Calculated properties

DSH gives K2GaH5 (space group P4/mmm, no. 123) a calculated bandgap energy of 3.4 eV.